Simulation summary

compound	space group	method	remark	result
monoclinic Ga2Rh4Sr3	C2/m, no. 12	r²SCAN	-	average Bader volume of Sr 19.9 Å^3; average Bader volume of Rh 25.3 Å^3; average Bader volume of Ga 19.5 Å^3
rhombohedral SnIn4CaSe8	R3m, no. 160	r2SCAN+rVV10	-	worst-axis ρ_0λ 73.7 ×10⁻¹⁶ Ω m²
orthorhombic GaZnCu2Ca	Imm2, no. 44	r²SCAN	-	E_f -0.22 eV atom⁻¹
rhombohedral PdBi2SrO6	R3, no. 146	r2SCAN + spin-orbit coupling	-	SOC-induced valence-band spin splitting 6 meV; VB spin-splitting coefficient α 0.06 eV Å; energy separation of the spin-split conduction bands 53 meV; spin-splitting strength α in the conduction band 0.37 eV Å
rhombohedral Mn2MgBiO6	R3, no. 146	r2SCAN+U	-	net spin moment 0.70 Bohr magnetons per atom
orthorhombic Pd2Ca2Si	Immm, no. 71	r²SCAN	-	E_f -0.79 eV atom⁻¹
DyAlO3	Pnma	HSE	4f levels left out	calculated VBM–CBM gap 7.46 eV
monoclinic CuC4ONH7Cl	C2/m, no. 12	r2SCAN+rVV10	-	B/G ratio 3.49; P-wave velocity V_P 3.14 km/s; S-wave velocity V_S 1.43 km/s; Debye sound velocity v_D 1.61 km/s; θ_Debye 223 K; κ_min 0.72 W/m·K
cubic Co4FeZr	F-43m, no. 216	r²SCAN	-	net spin moment 1.44 Bohr magnetons per atom
trigonal Mn2ZnBa6Cl6F12	P-3, no. 147	r2SCAN+U	-	chlorine 3p occupation number per atom 5.7; barycentre of the filled part of the Cl 3p band referenced to the valence band edge E_v -2.07 eV; fluorine 2p occupation number per atom 5.8; barycentre of the filled part of the F 2p band referenced to the valence band edge E_v -3.43 eV
hexagonal ZnAgBa	P63/mmc, no. 194	r²SCAN	-	shear elastic modulus 8.5 GPa; elastic modulus 23.6 GPa; Poisson ratio 0.39; crystal density 5.95 g/cm³; K 32.7 GPa; universal elastic anisotropy index 0.58
rhombohedral GaCo4Fe2Si	R-3m, no. 166	r²SCAN	-	compression modulus 222 GPa
monoclinic Zn3Pt4Mg2	C2/m, no. 12	r²SCAN	-	platinum 5d occupation number per atom 9.4; centroid of the occupied Pt 5d PDOS (E_F = 0) -3.24 eV; zinc 3d occupation number per atom 10; centroid of the occupied Zn 3d PDOS (E_F = 0) -7.39 eV
orthorhombic ScAsS3	Pnma, no. 62	HSE	-	calculated minimum vertical gap between the valence and conduction bands 1.63 eV; calculated band gap with SOC 1.58 eV
tetragonal VMg4O5	I4/m, no. 87	r2SCAN+U	-	B/G ratio 1.33; P-wave velocity V_P 9.26 km/s; S-wave velocity V_S 5.68 km/s; Debye sound velocity v_D 6.27 km/s; θ_Debye 882 K; κ_min 2.6 W/m·K
monoclinic Mo2ScO6	P21, no. 4	r2SCAN+U	-	effective mass of holes in the a direction 0.62 m_0; hole effective mass along b 3.8 m_0
tetragonal AgPd5S	P4/mmm, no. 123	r²SCAN	-	absorptive part of the interband relative permittivity at 3 eV 13; absorptive part of the interband relative permittivity at 5 eV 5.2
rhombohedral Au3YF12	R-3c, no. 167	HSE	-	calculated minimum vertical gap between the valence and conduction bands 4.30 eV; calculated band gap with SOC 4.20 eV; calculated minimum direct band gap with spin-orbit coupling 4.20 eV
rhombohedral Ho3DyLi4S8	R-3m, no. 166	r²SCAN	4f levels left out	calculated VBM–CBM gap 2.35 eV
tetragonal Al4AuBa2Si3	P-4m2, no. 115	r²SCAN	-	λ_dip (reflectance) 490 nm; R at the reflectance dip 52 %
monoclinic GaPt2Ba2	C2/c, no. 15	r²SCAN	-	N(E_F) including spin-orbit coupling 0.18 per eV per atom
Sr2Mg6Al3	P-62m	r²SCAN	-	absorption cross section per unit volume of a small sphere in water from 400 to 700 nm 18 μm²/μm³; absorption cross section per unit volume of a small sphere in water from 700 to 1350 nm 5.7 μm²/μm³
tetragonal PtRh4Fe	P4/mmm, no. 123	r²SCAN	-	worst-axis ρ_0λ 12.7 ×10⁻¹⁶ Ω m²
orthorhombic In2GeS4	Pnma, no. 62	r²SCAN	-	average Bader volume of In 16.5 Å^3; average Bader volume of Ge 19.6 Å^3; average Bader volume of S 26.5 Å^3
tetragonal SrO2	I4/mmm, no. 139	r²SCAN	-	m_e* (∥ ab) 0.46 m_0; electron effective mass along c 1.7 m_0
rhombohedral Ni12YB6	R-3m, no. 166	r²SCAN	-	distance between the nearest nickel and boron atoms 2.02 Å; distance between the nearest yttrium and nickel atoms 3.04 Å
triclinic ordered Cs0.5Na0.5HgF4	P-1, no. 2	r²SCAN	-	energy above the convex hull 36 meV atom⁻¹; cohesive energy E_c 2.69 eV atom⁻¹; crystal density 5.56 g/cm³; formation energy E_f calculated with spin–orbit coupling (SOC) -1.889 eV atom⁻¹
orthorhombic Ru3V2Si	Cmmm, no. 65	r²SCAN	-	distance between the nearest ruthenium and silicon atoms 2.50 Å; distance between the nearest vanadium and ruthenium atoms 2.54 Å
cubic SnFe6Y12	Im-3, no. 204	r²SCAN	-	DOS(E_F) 0.89 per eV per atom
tetragonal GaZn4Y5	P4/mmm, no. 123	r²SCAN	metallic, and in good metals electrons carry most of the heat	B/G ratio 1.64; P-wave velocity V_P 4.62 km/s; S-wave velocity V_S 2.68 km/s; Debye sound velocity v_D 2.97 km/s; θ_Debye 313 K; κ_min 0.69 W/m·K
orthorhombic AuGeTe	Pca21, no. 29	r²SCAN	-	compression modulus 76 GPa
trigonal GaCsAsH	P3m1, no. 156	r2SCAN+rVV10	-	average Bader volume of Cs 35.5 Å^3; average Bader volume of Ga 17.4 Å^3; average Bader volume of As 33.9 Å^3; average Bader volume of H 9.4 Å^3